First-principles data

* gaseous Ti2(C8H14NO2)2(OiPr)6 in the saturated vapor over solid Ti2(C8H14NO2)2(OiPr)6 (C8H14NO2 has SMILES COCCN=C(C)C=C(C)[O-]), hypothetical molecular crystal isostructural with the Zr analogue, space group P1̄, 1 f.u. per primitive cell: r2SCAN-D4//rev-vdW-DF2 (remark: the same calculation in rev-vdW-DF2 missed its lab check on differences between like compounds; melting and decomposition are ignored; this method overstates metal-organics' vapor pressures, on average over tenfold; a very soft mode may overstate the entropy and pressure) vapor mole fraction yi at P_sat = 1 Torr 1e-08
* gaseous Zn4(C5H9O2)4(Et)4 in the saturated vapor over solid Zn4(C5H9O2)4(Et)4 (C5H9O2 has SMILES [O-]CC1CCCO1), molecular crystal, space group I41/a, 2 formula units per primitive cell: r2SCAN+rVV10//rev-vdW-DF2 (remark: the same calculation in rev-vdW-DF2 missed its lab check on differences between like compounds; melting and decomposition are ignored) vapor mole fraction yi at P_sat = 1 Torr 0.35